[ωB97M-V/SMD//B3LYP-D4 with no outer waters] aqueous [Ir(NH3)(H2O)5]⁴⁺, octahedral, doublet: intrinsic atomic orbital (IAO) charge of the Ir atom = 1.79 e, intrinsic atomic orbital charge on the ammonia ligand = 0.45 e, average IAO charge per water ligand = 0.35 e, net atomic charge of the most positive H from IAO population analysis = 0.485 e, integrated spin density on Ir = 0.80
[ωB97M-V/SMD//B3LYP-D4 with no outer waters] IrCl6³⁻ (aq), singlet state, octahedral geometry: intrinsic atomic orbital (IAO) charge of the Ir atom = 0.89 e, mean IAO partial charge on the Cl ligands = -0.65 e